Calculated properties

Calculations on a free-standing 2D crystal of tetragonal V2CO2 in I-4m2 (layer number N = 1) with DFT-LDA yield a net spin moment of 0.14 Bohr magnetons per atom.